Calculated properties

When a substitutional N impurity at the B site in Mg₂Rh₅AlB₂ (P4/mbm, No. 127) (1 in 8) is calculated with PBEsol, the substitutional energy is 2.46 eV.